Simulation summary

- substitutional C on the O site near the a-SiO2/a-InGaZnO4 interface, model 2, within non-crystalline InGaZnO4, 3.4 Å from interface no. 2: HSE06 (remark: one site in one model; a metastable level; the glass itself may hold the carrier; includes a wider rearrangement of the stack; this method missed its lab check) transition level above valence band of amorphous InGaZnO4 (+3/+2) 2.03 eV, transition level above valence band of amorphous InGaZnO4 (+1/0) 2.59 eV
- defect complex of Al_Ga and F near the interface of amorphous HfO2 on amorphous InGaZnO4, within non-crystalline InGaZnO4, 1.0 Å from interface no. 1: HISS (remark: one site in one model; the glass itself may hold the carrier; the passivant doesn't stay bonded at the defect; includes a wider rearrangement of the stack; involves a charge at which the stack's own anions bond to each other; the same calculation in HSE06 missed its lab check) transition level above valence band of amorphous InGaZnO4 (+1/-1) 2.62 eV
- O vacancy with added N near the amorphous Al2O3/amorphous InGaZnO4 interface, within non-crystalline InGaZnO4, 6.4 Å from interface no. 1: r²SCAN (remark: one site in one model; the glass itself may hold the carrier; the passivant doesn't stay bonded at the defect; includes a wider rearrangement of the stack; an unsure charge correction; its depth differs with its charge; the same calculation in HSE06 missed its lab check) transition level above valence band of amorphous InGaZnO4 (+5/+3) 0.34 eV